outward F diffusion at PtSi(011) (Si-terminated), axis convention b < a < c, 5.1 F atoms per nm² (4 per cell), most weakly bound atom from the most stable site within the top 2.37 Å below the surface to the most stable surface site, other atoms of the layer left on the surface
functional: BEEF-vdW + harmonic transition-state theory on rescaled rev-vdW-DF2 geometries and vibrations
remark: not checked against measurements; the saddle leads to a state with a displaced host atom
rate constant at 200 °C expressed as log₁₀(k/s⁻¹): -0.1
rate constant at 300 °C expressed as log₁₀(k/s⁻¹): 2.1
rate constant at 400 °C expressed as log₁₀(k/s⁻¹): 3.7